Cd6InSb4I3 (R3), (01-12) surface
functional: r²SCAN+rVV10
surface energy: 0.41 J/m²